Q: What does r2SCAN+rVV10 give for the reaction S-S + HBr → S-Br + H-S of one molecule with one S-S bond in non-crystalline GeS₂ (at one 2.06 Å bond picked as typical, with the attacked S bonded to 1 S and 1 Ge, and the leaving S to 1 S and 1 Ge at an angle of 94° to the bond, before the molecule comes) (remark: a learned potential made the glass)?
A: The QTAIM charge of the attacked S center is -0.33 e and the leaving S Bader charge is -0.32 e.